Computed values

Calculations on In4NAs2Bi (R3m) (lattice parameters set to In4NAs2Sb values) with PBEsol yield a lowest optical phonon frequency at Γ (imaginary shown as negative) of 16.98 cm⁻¹. With r2SCAN, we obtain for AgCuIn2SeS3 (P1) a cell volume per atom of 23.6 Å³ per atom. Calculations on Sn2TiSe6 (C2/m) with r²SCAN+D3(BJ) yield a cell volume per atom of 25.4 Å³ per atom. With PBEsol, we obtain for ScNi2Si (P63/mmc) a cell volume per atom of 13.4 Å³ per atom. Calculations on NaZnCl3 (R-3) with HSE06 (remark: without LO-TO splitting) yield a top zone-centre optical mode of 254 cm⁻¹. Calculations on Zr3Ti3Ge2As (P-62m) with MACE-MPA-0 (machine-learned potential) yield a C44 of 109.9 GPa, a ν_VRH of 0.258, a speed of sound (longitudinal, polycrystalline) of 6.281 km/s, a polycrystalline shear wave velocity of 3.587 km/s and a Debye temperature from elastic constants of 454.3 K. With PET-MAD-S 1.6 (machine-learned potential), we obtain for TaSiP (P4/nmm) an E_form of -0.68 eV/atom. With PBEsol, we obtain for Ba3MoO6 (C2/m) (+2% biaxial strain in the (010) plane, other dimensions held) an elastic strain energy of 8.931 meV per atom and an avg. in-plane stress (+ = tension) of 4.083 GPa.